Simulation summary

r²SCAN ΔSCF on r²SCAN+rVV10 geometries run on clean Mo(110) surface, surface Mo atom (bonded to H and 10 Mo; level with the adsorbate-free surface's top heavy atom; one of 2 alike) beside the adsorbed product of the step SiH4 → SiH3* + H*, θ = 0.89 nm⁻² (remark: its lab check passed, but had no case like this; the product may have lower forms) finished: EB(Mo 3d5/2) (EF = 0, calibrated to one experimental line) = 227.73 eV, Mo 3d5/2 core-level shift with respect to the substrate line = -0.17 eV, initial-state contribution to the Mo 3d5/2 core-level shift relative to the substrate peak = -0.03 eV, final-state term of ΔEB(Mo 3d5/2) relative to the substrate peak = -0.14 eV
HSE06 ΔSCF on r²SCAN+rVV10 geometries run on clean anatase TiO₂(101), Mo atom (in MoO2; bonded to 2 O, and to 2 O of the surface) of the adsorbed product of the step MoO2Cl* → MoO2* + Cl* (earlier: MoO2Cl2 dissociates at its bond to Cl), θ = 0.86 nm⁻² (remark: its lab check passed, but had no case like this; its calibration, in a metal, may not carry over; the product may have lower forms; functionals disagree widely; less sure for a transition metal in a compound) finished: Mo 3d5/2 XPS binding energy referred to the vacuum level of the surface before adsorption and calibrated to a single measured peak = 238.34 eV